First-principles data

Q: What does G0W0@ωB97X-D3(BJ)//ωB97X-D3(BJ) give for gaseous Ti(vinyl)Cl3 (name: trichloro(vinyl)titanium) (remark: not checked against measurements)?
A: The negative of the energy of occupied level 7 relative to vacuum, counted from the highest, degenerate levels grouped is 13.6 eV, the negative of the energy of occupied level 8 relative to vacuum, counted from the highest, degenerate levels grouped is 14.8 eV, the negative of the energy of occupied level 9 relative to vacuum, counted from the highest, degenerate levels grouped is 16.3 eV, the negative of the energy of occupied level 10 relative to vacuum, counted from the highest, degenerate levels grouped is 19.4 eV, the negative of the energy of occupied level 11 relative to vacuum, counted from the highest, degenerate levels grouped is 24.6 eV and the negative of the energy of occupied level 12 relative to vacuum, counted from the highest, degenerate levels grouped is 24.7 eV.

Q: What does G0W0@ωB97X-D3(BJ)//ωB97X-D3(BJ) give for gaseous Sc(vinyl)3 (name: trivinylscandium) (remark: not checked against measurements)?
A: The negative of the energy of occupied level 7 relative to vacuum, counted from the highest, degenerate levels grouped is 15.7 eV, the negative of the energy of occupied level 8 relative to vacuum, counted from the highest, degenerate levels grouped is 18.7 eV, the negative of the energy of occupied level 9 relative to vacuum, counted from the highest, degenerate levels grouped is 24.0 eV and the negative of the energy of occupied level 10 relative to vacuum, counted from the highest, degenerate levels grouped is 37.9 eV.

Task: estimate the G0W0@ωB97X-D3(BJ)//ωB97X-D3(BJ) result for gaseous Ir(SiH3)(CO)4 (name: tetracarbonyl(silyl)iridium) (remark: not checked against measurements).
Answer: negative of the energy of occupied level 7 relative to vacuum, counted from the highest, degenerate levels grouped 16.8 eV, negative of the energy of occupied level 8 relative to vacuum, counted from the highest, degenerate levels grouped 17.1 eV, negative of the energy of occupied level 9 relative to vacuum, counted from the highest, degenerate levels grouped 18.0 eV, negative of the energy of occupied level 10 relative to vacuum, counted from the highest, degenerate levels grouped 19.3 eV, negative of the energy of occupied level 11 relative to vacuum, counted from the highest, degenerate levels grouped 20.1 eV and negative of the energy of occupied level 12 relative to vacuum, counted from the highest, degenerate levels grouped 35.0 eV

Task: estimate the G0W0@ωB97X-D3(BJ)//ωB97X-D3(BJ) result for gaseous PH(NEt2)2 (name: bis(diethylamino)phosphine).
Answer: negative of the energy of occupied level 7 relative to vacuum, counted from the highest, degenerate levels grouped 12.8 eV, negative of the energy of occupied level 8 relative to vacuum, counted from the highest, degenerate levels grouped 13.1 eV, negative of the energy of occupied level 9 relative to vacuum, counted from the highest, degenerate levels grouped 13.4 eV, negative of the energy of occupied level 10 relative to vacuum, counted from the highest, degenerate levels grouped 14.1 eV, negative of the energy of occupied level 11 relative to vacuum, counted from the highest, degenerate levels grouped 14.1 eV and negative of the energy of occupied level 12 relative to vacuum, counted from the highest, degenerate levels grouped 14.5 eV

Task: estimate the G0W0@ωB97X-D3(BJ)//ωB97X-D3(BJ) result for gaseous Al(iPr)2 (name: diisopropylaluminium) (remark: not checked against measurements).
Answer: negative of the energy of occupied level 7 relative to vacuum, counted from the highest, degenerate levels grouped 12.0 eV, negative of the energy of occupied level 8 relative to vacuum, counted from the highest, degenerate levels grouped 13.6 eV, negative of the energy of occupied level 9 relative to vacuum, counted from the highest, degenerate levels grouped 14.1 eV, negative of the energy of occupied level 10 relative to vacuum, counted from the highest, degenerate levels grouped 14.7 eV, negative of the energy of occupied level 11 relative to vacuum, counted from the highest, degenerate levels grouped 15.3 eV and negative of the energy of occupied level 12 relative to vacuum, counted from the highest, degenerate levels grouped 18.9 eV

Task: estimate the G0W0@ωB97X-D3(BJ)//ωB97X-D3(BJ) result for gaseous RuF2(CO)4 (name: tetracarbonyldifluororuthenium) (remark: not checked against measurements).
Answer: negative of the energy of occupied level 7 relative to vacuum, counted from the highest, degenerate levels grouped 13.4 eV, negative of the energy of occupied level 8 relative to vacuum, counted from the highest, degenerate levels grouped 15.9 eV, negative of the energy of occupied level 9 relative to vacuum, counted from the highest, degenerate levels grouped 17.1 eV, negative of the energy of occupied level 10 relative to vacuum, counted from the highest, degenerate levels grouped 17.6 eV, negative of the energy of occupied level 11 relative to vacuum, counted from the highest, degenerate levels grouped 17.9 eV and negative of the energy of occupied level 12 relative to vacuum, counted from the highest, degenerate levels grouped 20.2 eV

Q: What does G0W0@ωB97X-D3(BJ)//ωB97X-D3(BJ) give for gaseous V(OMe)2 (name: dimethoxovanadium) (remark: not checked against measurements)?
A: The negative of the energy of occupied level 7 relative to vacuum, counted from the highest, degenerate levels grouped is 15.9 eV, the negative of the energy of occupied level 8 relative to vacuum, counted from the highest, degenerate levels grouped is 21.8 eV and the negative of the energy of occupied level 9 relative to vacuum, counted from the highest, degenerate levels grouped is 30.0 eV.

Task: estimate the G0W0@ωB97X-D3(BJ)//ωB97X-D3(BJ) result for gaseous Bi(OMe)2 (name: dimethoxobismuth) (remark: not checked against measurements).
Answer: negative of the energy of occupied level 7 relative to vacuum, counted from the highest, degenerate levels grouped 13.2 eV, negative of the energy of occupied level 8 relative to vacuum, counted from the highest, degenerate levels grouped 13.5 eV, negative of the energy of occupied level 9 relative to vacuum, counted from the highest, degenerate levels grouped 14.6 eV, negative of the energy of occupied level 10 relative to vacuum, counted from the highest, degenerate levels grouped 14.8 eV, negative of the energy of occupied level 11 relative to vacuum, counted from the highest, degenerate levels grouped 15.4 eV and negative of the energy of occupied level 12 relative to vacuum, counted from the highest, degenerate levels grouped 15.5 eV

Task: estimate the G0W0@ωB97X-D3(BJ)//ωB97X-D3(BJ) result for gaseous Pt(O2CH) (name: (formato)platinum) (remark: not checked against measurements).
Answer: negative of the energy of occupied level 7 relative to vacuum, counted from the highest, degenerate levels grouped 11.6 eV, negative of the energy of occupied level 8 relative to vacuum, counted from the highest, degenerate levels grouped 12.4 eV, negative of the energy of occupied level 9 relative to vacuum, counted from the highest, degenerate levels grouped 12.6 eV, negative of the energy of occupied level 10 relative to vacuum, counted from the highest, degenerate levels grouped 12.7 eV, negative of the energy of occupied level 11 relative to vacuum, counted from the highest, degenerate levels grouped 15.4 eV and negative of the energy of occupied level 12 relative to vacuum, counted from the highest, degenerate levels grouped 16.2 eV

Task: estimate the G0W0@ωB97X-D3(BJ)//ωB97X-D3(BJ) result for gaseous Ti(C5Me5) (name: (pentamethylcyclopentadienyl)titanium) (remark: not checked against measurements; a ground state's spin is unsure).
Answer: negative of the energy of occupied level 7 relative to vacuum, counted from the highest, degenerate levels grouped 12.6 eV, negative of the energy of occupied level 8 relative to vacuum, counted from the highest, degenerate levels grouped 13.4 eV, negative of the energy of occupied level 9 relative to vacuum, counted from the highest, degenerate levels grouped 14.0 eV, negative of the energy of occupied level 10 relative to vacuum, counted from the highest, degenerate levels grouped 14.6 eV, negative of the energy of occupied level 11 relative to vacuum, counted from the highest, degenerate levels grouped 14.8 eV and negative of the energy of occupied level 12 relative to vacuum, counted from the highest, degenerate levels grouped 15.2 eV

Q: What does G0W0@ωB97X-D3(BJ)//ωB97X-D3(BJ) give for gaseous Co(CO)2 (name: dicarbonylcobalt) (remark: not checked against measurements)?
A: The negative of the energy of occupied level 7 relative to vacuum, counted from the highest, degenerate levels grouped is 14.6 eV, the negative of the energy of occupied level 8 relative to vacuum, counted from the highest, degenerate levels grouped is 16.2 eV, the negative of the energy of occupied level 9 relative to vacuum, counted from the highest, degenerate levels grouped is 16.2 eV, the negative of the energy of occupied level 10 relative to vacuum, counted from the highest, degenerate levels grouped is 19.2 eV and the negative of the energy of occupied level 11 relative to vacuum, counted from the highest, degenerate levels grouped is 35.3 eV.

Q: What does G0W0@ωB97X-D3(BJ)//ωB97X-D3(BJ) give for gaseous Sn(O)Me (name: methyloxotin) (remark: not checked against measurements)?
A: The negative of the energy of occupied level 7 relative to vacuum, counted from the highest, degenerate levels grouped is 14.5 eV, the negative of the energy of occupied level 8 relative to vacuum, counted from the highest, degenerate levels grouped is 14.5 eV, the negative of the energy of occupied level 9 relative to vacuum, counted from the highest, degenerate levels grouped is 14.9 eV, the negative of the energy of occupied level 10 relative to vacuum, counted from the highest, degenerate levels grouped is 22.5 eV, the negative of the energy of occupied level 11 relative to vacuum, counted from the highest, degenerate levels grouped is 26.5 eV and the negative of the energy of occupied level 12 relative to vacuum, counted from the highest, degenerate levels grouped is 28.5 eV.

Task: estimate the G0W0@ωB97X-D3(BJ)//ωB97X-D3(BJ) result for gaseous GeH3(NiPr2) (name: (diisopropylamino)germane).
Answer: negative of the energy of occupied level 7 relative to vacuum, counted from the highest, degenerate levels grouped 13.2 eV, negative of the energy of occupied level 8 relative to vacuum, counted from the highest, degenerate levels grouped 13.7 eV, negative of the energy of occupied level 9 relative to vacuum, counted from the highest, degenerate levels grouped 14.1 eV, negative of the energy of occupied level 10 relative to vacuum, counted from the highest, degenerate levels grouped 14.7 eV, negative of the energy of occupied level 11 relative to vacuum, counted from the highest, degenerate levels grouped 14.9 eV and negative of the energy of occupied level 12 relative to vacuum, counted from the highest, degenerate levels grouped 15.5 eV

Task: estimate the G0W0@ωB97X-D3(BJ)//ωB97X-D3(BJ) result for gaseous BCl2(NMe3) (name: dichloro(trimethylamine)boron) (remark: not checked against measurements).
Answer: negative of the energy of occupied level 7 relative to vacuum, counted from the highest, degenerate levels grouped 12.9 eV, negative of the energy of occupied level 8 relative to vacuum, counted from the highest, degenerate levels grouped 13.1 eV, negative of the energy of occupied level 9 relative to vacuum, counted from the highest, degenerate levels grouped 13.2 eV, negative of the energy of occupied level 10 relative to vacuum, counted from the highest, degenerate levels grouped 14.2 eV, negative of the energy of occupied level 11 relative to vacuum, counted from the highest, degenerate levels grouped 14.5 eV and negative of the energy of occupied level 12 relative to vacuum, counted from the highest, degenerate levels grouped 15.3 eV

Task: estimate the G0W0@ωB97X-D3(BJ)//ωB97X-D3(BJ) result for gaseous Ir(C5Me5)(C2H4)2 (name: bis(ethylene)(pentamethylcyclopentadienyl)iridium) (remark: not checked against measurements).
Answer: negative of the energy of occupied level 7 relative to vacuum, counted from the highest, degenerate levels grouped 10.2 eV, negative of the energy of occupied level 8 relative to vacuum, counted from the highest, degenerate levels grouped 10.2 eV, negative of the energy of occupied level 9 relative to vacuum, counted from the highest, degenerate levels grouped 11.6 eV, negative of the energy of occupied level 10 relative to vacuum, counted from the highest, degenerate levels grouped 11.9 eV, negative of the energy of occupied level 11 relative to vacuum, counted from the highest, degenerate levels grouped 12.3 eV and negative of the energy of occupied level 12 relative to vacuum, counted from the highest, degenerate levels grouped 13.0 eV

Q: What does G0W0@ωB97X-D3(BJ)//ωB97X-D3(BJ) give for gaseous CFClBr2 (name: dibromochlorofluoromethane)?
A: The negative of the energy of occupied level 7 relative to vacuum, counted from the highest, degenerate levels grouped is 14.4 eV, the negative of the energy of occupied level 8 relative to vacuum, counted from the highest, degenerate levels grouped is 14.5 eV, the negative of the energy of occupied level 9 relative to vacuum, counted from the highest, degenerate levels grouped is 18.0 eV and the negative of the energy of occupied level 10 relative to vacuum, counted from the highest, degenerate levels grouped is 18.2 eV.